Relaxed structures from a DFT study of cyclo[C(CH3)(CHC(CH3)(O))OSi] adsorbed on Rh(100)

They can include metastable forms and reference structures, such as a clean host or a free molecule. Learned potentials proposed many of the starting structures, and made any amorphous part.

A slab (C5H7O2Rh80Si), relaxed in rev-vdW-DF2 with the first 48 atoms held:
95
Lattice="10.7803 0 0 0 10.7803 0 0 0 25" pbc="T T F"
Rh 0 0 6
Rh 2.695 0 6
Rh 5.39 0 6
Rh 8.085 0 6
Rh 0 2.695 6
Rh 2.695 2.695 6
Rh 5.39 2.695 6
Rh 8.085 2.695 6
Rh 0 5.39 6
Rh 2.695 5.39 6
Rh 5.39 5.39 6
Rh 8.085 5.39 6
Rh 0 8.085 6
Rh 2.695 8.085 6
Rh 5.39 8.085 6
Rh 8.085 8.085 6
Rh 1.347 1.347 7.906
Rh 4.043 1.347 7.906
Rh 6.738 1.347 7.906
Rh 9.433 1.347 7.906
Rh 1.347 4.043 7.906
Rh 4.043 4.043 7.906
Rh 6.738 4.043 7.906
Rh 9.433 4.043 7.906
Rh 1.347 6.738 7.906
Rh 4.043 6.738 7.906
Rh 6.738 6.738 7.906
Rh 9.433 6.738 7.906
Rh 1.347 9.433 7.906
Rh 4.043 9.433 7.906
Rh 6.738 9.433 7.906
Rh 9.433 9.433 7.906
Rh 0 0 9.811
Rh 2.695 0 9.811
Rh 5.39 0 9.811
Rh 8.085 0 9.811
Rh 0 2.695 9.811
Rh 2.695 2.695 9.811
Rh 5.39 2.695 9.811
Rh 8.085 2.695 9.811
Rh 0 5.39 9.811
Rh 2.695 5.39 9.811
Rh 5.39 5.39 9.811
Rh 8.085 5.39 9.811
Rh 0 8.085 9.811
Rh 2.695 8.085 9.811
Rh 5.39 8.085 9.811
Rh 8.085 8.085 9.811
Rh 4.049 1.344 11.73
Rh 6.738 1.347 11.719
Rh 9.429 1.344 11.725
Rh 1.338 1.361 11.701
Rh 4.039 4.041 11.724
Rh 6.742 4.033 11.719
Rh 1.334 4.053 11.746
Rh 9.447 4.056 11.747
Rh 1.341 6.732 11.726
Rh 4.034 6.748 11.743
Rh 6.747 6.729 11.704
Rh 9.438 6.741 11.744
Rh 1.355 9.434 11.741
Rh 6.74 9.433 11.737
Rh 9.446 9.422 11.743
Rh 4.041 9.433 11.754
Rh 10.778 0.018 13.541
Rh 2.69 2.684 13.543
Rh 8.084 2.688 13.55
Rh 2.718 5.348 13.542
Rh 5.406 5.385 13.538
Rh 8.057 5.381 13.545
Rh 8.066 8.08 13.55
Rh 2.674 0.035 13.588
Rh 5.434 0.041 13.634
Rh 8.102 0.005 13.553
Rh 0.002 2.669 13.554
Rh 5.395 2.713 13.552
Rh 10.776 5.377 13.642
Rh 5.416 8.059 13.593
Rh 2.667 8.003 13.716
Rh 10.75 8.097 13.653
Si 4.066 9.463 14.951
O 0.129 5.973 15.572
C 0.009 7.294 15.689
C 1.173 8.178 15.68
C 2.575 7.811 15.84
H 2.444 5.644 15.987
H 8.65 7.328 15.985
H 0.965 9.212 15.972
H 4.083 6.348 16.271
C 3.004 6.49 16.419
C 9.561 7.759 16.443
O 3.386 8.871 16.381
H 9.473 8.853 16.465
H 2.802 6.498 17.506
H 9.616 7.38 17.479

A slab (C5H7O2Rh80Si), relaxed in rev-vdW-DF2 with the first 48 atoms held:
95
Lattice="10.7803 0 0 0 10.7803 0 0 0 25" pbc="T T F"
Rh 0 0 6
Rh 2.695 0 6
Rh 5.39 0 6
Rh 8.085 0 6
Rh 0 2.695 6
Rh 2.695 2.695 6
Rh 5.39 2.695 6
Rh 8.085 2.695 6
Rh 0 5.39 6
Rh 2.695 5.39 6
Rh 5.39 5.39 6
Rh 8.085 5.39 6
Rh 0 8.085 6
Rh 2.695 8.085 6
Rh 5.39 8.085 6
Rh 8.085 8.085 6
Rh 1.347 1.347 7.906
Rh 4.043 1.347 7.906
Rh 6.738 1.347 7.906
Rh 9.433 1.347 7.906
Rh 1.347 4.043 7.906
Rh 4.043 4.043 7.906
Rh 6.738 4.043 7.906
Rh 9.433 4.043 7.906
Rh 1.347 6.738 7.906
Rh 4.043 6.738 7.906
Rh 6.738 6.738 7.906
Rh 9.433 6.738 7.906
Rh 1.347 9.433 7.906
Rh 4.043 9.433 7.906
Rh 6.738 9.433 7.906
Rh 9.433 9.433 7.906
Rh 0 0 9.811
Rh 2.695 0 9.811
Rh 5.39 0 9.811
Rh 8.085 0 9.811
Rh 0 2.695 9.811
Rh 2.695 2.695 9.811
Rh 5.39 2.695 9.811
Rh 8.085 2.695 9.811
Rh 0 5.39 9.811
Rh 2.695 5.39 9.811
Rh 5.39 5.39 9.811
Rh 8.085 5.39 9.811
Rh 0 8.085 9.811
Rh 2.695 8.085 9.811
Rh 5.39 8.085 9.811
Rh 8.085 8.085 9.811
Rh 1.362 1.34 11.711
Rh 4.045 1.348 11.717
Rh 6.73 1.341 11.719
Rh 4.036 4.048 11.723
Rh 6.738 4.047 11.734
Rh 1.354 6.735 11.715
Rh 4.038 6.737 11.724
Rh 9.432 6.743 11.73
Rh 6.726 6.756 11.708
Rh 1.336 9.438 11.734
Rh 4.047 9.428 11.716
Rh 6.757 9.445 11.747
Rh 9.435 1.352 11.75
Rh 1.325 4.022 11.759
Rh 9.435 4.042 11.761
Rh 9.434 9.451 11.754
Rh 2.712 2.69 13.54
Rh 5.351 2.695 13.541
Rh 5.38 5.406 13.543
Rh 0.01 8.066 13.543
Rh 2.726 10.774 13.537
Rh 5.383 10.776 13.545
Rh 0.041 5.441 13.633
Rh 2.709 5.396 13.555
Rh 8.044 5.438 13.597
Rh 2.698 8.083 13.55
Rh 5.392 8.086 13.55
Rh 8.075 8.08 13.556
Rh 0.042 10.688 13.614
Rh 8.081 0.018 13.655
Rh 0.052 2.702 13.679
Rh 7.99 2.685 13.667
Si 9.423 4.108 14.942
O 10.756 1.191 15.285
C 8.347 0.977 15.639
C 9.708 0.484 15.689
C 7.984 2.411 15.763
H 5.856 2.035 16.008
H 7.631 0.312 16.143
O 8.983 3.28 16.343
H 6.362 3.735 16.294
C 6.651 2.683 16.42
H 0.21 9.668 16.382
H 9.237 9.349 16.574
C 10.019 10.119 16.622
H 6.737 2.479 17.504
H 10.058 10.513 17.654

A slab (C5H7O2Rh80Si), relaxed in rev-vdW-DF2 with the first 48 atoms held:
95
Lattice="10.7803 0 0 0 10.7803 0 0 0 25" pbc="T T F"
Rh 0 0 6
Rh 2.695 0 6
Rh 5.39 0 6
Rh 8.085 0 6
Rh 0 2.695 6
Rh 2.695 2.695 6
Rh 5.39 2.695 6
Rh 8.085 2.695 6
Rh 0 5.39 6
Rh 2.695 5.39 6
Rh 5.39 5.39 6
Rh 8.085 5.39 6
Rh 0 8.085 6
Rh 2.695 8.085 6
Rh 5.39 8.085 6
Rh 8.085 8.085 6
Rh 1.347 1.347 7.906
Rh 4.043 1.347 7.906
Rh 6.738 1.347 7.906
Rh 9.433 1.347 7.906
Rh 1.347 4.043 7.906
Rh 4.043 4.043 7.906
Rh 6.738 4.043 7.906
Rh 9.433 4.043 7.906
Rh 1.347 6.738 7.906
Rh 4.043 6.738 7.906
Rh 6.738 6.738 7.906
Rh 9.433 6.738 7.906
Rh 1.347 9.433 7.906
Rh 4.043 9.433 7.906
Rh 6.738 9.433 7.906
Rh 9.433 9.433 7.906
Rh 0 0 9.811
Rh 2.695 0 9.811
Rh 5.39 0 9.811
Rh 8.085 0 9.811
Rh 0 2.695 9.811
Rh 2.695 2.695 9.811
Rh 5.39 2.695 9.811
Rh 8.085 2.695 9.811
Rh 0 5.39 9.811
Rh 2.695 5.39 9.811
Rh 5.39 5.39 9.811
Rh 8.085 5.39 9.811
Rh 0 8.085 9.811
Rh 2.695 8.085 9.811
Rh 5.39 8.085 9.811
Rh 8.085 8.085 9.811
Rh 4.037 1.353 11.723
Rh 6.739 1.351 11.734
Rh 1.354 4.04 11.715
Rh 4.038 4.042 11.724
Rh 9.432 4.048 11.73
Rh 6.726 4.06 11.708
Rh 1.336 6.743 11.735
Rh 4.047 6.733 11.717
Rh 6.757 6.748 11.746
Rh 1.363 9.425 11.712
Rh 4.045 9.433 11.718
Rh 6.73 9.425 11.718
Rh 9.435 9.437 11.75
Rh 1.326 1.327 11.758
Rh 9.435 1.347 11.761
Rh 9.434 6.756 11.754
Rh 5.353 0 13.541
Rh 5.38 2.711 13.543
Rh 0.009 5.37 13.543
Rh 2.727 8.079 13.537
Rh 5.384 8.08 13.545
Rh 2.713 10.776 13.54
Rh 0.041 2.746 13.633
Rh 2.709 2.7 13.555
Rh 8.044 2.742 13.598
Rh 2.698 5.388 13.55
Rh 5.392 5.391 13.55
Rh 8.075 5.384 13.556
Rh 0.041 7.992 13.617
Rh 0.054 0.01 13.677
Rh 8.082 8.103 13.653
Rh 7.992 10.767 13.665
Si 9.422 1.411 14.942
O 10.777 9.285 15.283
C 8.37 9.048 15.636
C 9.736 8.568 15.688
C 7.996 10.48 15.76
H 5.872 10.085 16.011
H 7.661 8.377 16.146
O 8.988 0.575 16.341
H 6.363 1.009 16.298
H 0.256 6.992 16.394
C 6.662 10.739 16.422
H 9.287 6.65 16.577
C 10.057 7.431 16.626
H 6.753 10.534 17.505
H 10.085 7.83 17.656
